Calculated properties

When hexafluorobutadiene adsorbed on GaN(0001), with OH on three in four of the top Ga atoms and H2O on the rest (molecular adsorbate, areal density 0.95 nm⁻²) is calculated with r2SCAN+rVV10 (remark: the slab has an unscreened polarization field; the surface is metastable, as it has a lower form; at best metastable, as a reacted form is lower in r2SCAN+rVV10), the d$_{min}$(F_ads···H_surf), nonbonded is 2.38 Å.
When the band of the bend of CH bonded to two C and Mo (mixed with the C-C stretch of CH bonded to two C and Mo; the higher in wavenumber of 2 such; one mode per cell) at the reacting site after the step RuCp2 → Ru(C5H5)* + C5H5* on bare Mo(110) (1.1 nm² cell) is calculated with DFT (PBEsol) (remark: not checked against measurements; the product may have lower forms), the integrated IR absorption intensity per cell, polarised along the surface normal is 0.0 km/mol.
We ran HSE06 hybrid DFT on a $\mathrm{Mo_{Ge}}$ center in rutile germanium dioxide (#136) (charge 0, spin 1, about D2h symmetry, nucleus: Ge with 6 O at 1.88 to 1.90 Å, 3.45 Å from the atom with the most spin, mean of 4 alike) and found that its ⁷³Ge NQCC (eQV_zz/h) is 14.0 MHz, its EFG asymmetry parameter η is 0.09, its ∫(ρ↑ − ρ↓) dV over the atom's Voronoi cell is 0.004 electrons, its net s-electron spin within the atom's projector augmented-wave sphere is 0.003 electrons, its p-orbital spin population in the atom's PAW sphere is 0.002 electrons and its d-orbital spin population in the atom's PAW sphere is 0.001 electrons.
We ran HSE06 on r2SCAN geometries on Sb_S at the (111) intrinsic stacking fault in zinc sulfide (#216) (charge state -1) (remark: not checked against measurements) and found that its dopant segregation energy at the site closest to the fault plane, taken from the side of the polar fault with the lower dopant energy, negative values meaning segregation is favored is 0.018 eV and its minimum segregation energy over sites near the planar fault, for the side of the polar fault on which the defect has the lower energy, negative if bound to the fault is 0.002 eV.